r2SCAN+rVV10 run on Pb3Ir2S3 (#148), (21-31) face finished: specific surface energy = 0.98 J/m^2
r²SCAN run on Mo4C3 (#194), (0001) face finished: specific surface energy = 2.53 J/m^2
r²SCAN run on Cu6Ge (R-3m), (10-10) surface finished: specific surface energy = 1.41 J/m^2
r²SCAN run on hexagonal WC (#187), (10-10) face finished: specific surface energy = 3.96 J/m^2 [expt.: WC (P-6m2): mean surface energy 2.8 J/m²]
r²SCAN run on AgPb3SiSe4Br3 (#173), (11-20) face finished: specific surface energy = 0.22 J/m^2
r2SCAN+rVV10 run on AgCuZnSiS4 (#82), (110) face finished: specific surface energy = 0.69 J/m^2
r²SCAN run on FeCoSi2 (#4), (10-2) face finished: specific surface energy = 2.26 J/m^2
r²SCAN run on IrSiTe (P21/c), (31-1) surface finished: specific surface energy = 1.11 J/m^2